First-principles data

Formula, Symmetry, System, Functional, Remark, Result
rhombohedral ScSiO, "R-3m, No. 166", in the YSiO lattice, MS1, -, optical absorption threshold at 10 per micron 1.614 eV; reflectivity at 589 nm 36.33 %; 589 nm refractive index 3.751; extinction coefficient k at 589 nm 0.997; 193 nm refractive index 1.748; extinction coefficient k at 193 nm 1.889
monoclinic CdPb3SSe3, "Cm, No. 8", -, LDA, -, calculated band-gap energy 0.7 eV
chalcopyrite SnZnN2, "I-42d, No. 122", -, HSE06, -, calculated band-gap energy 1.2 eV
tetragonal Ni6FeMn, "P4/mmm, No. 123", -, r²SCAN, -, magnetization M 1.3 μ_B/atom
rhombohedral AuBa2O2F, "R-3m, No. 166", -, PBEsol, -, formation energy per atom -2.3 eV/atom
rhombohedral MgPb3Se4, "R-3m, No. 166", -, r²SCAN, -, reciprocal of the direction-averaged inverse hole effective mass 0.176 m_e
Pt2Si, P-62m, +4.5% shear strain between [1-100] and [0001], LDA, -, calculated band-gap energy 0.0 eV
PdS2F6, P-1, -, r2SCAN+rVV10, doubtful: it includes the strain energy of another functional's geometry, formation energy per atom -1.4 eV/atom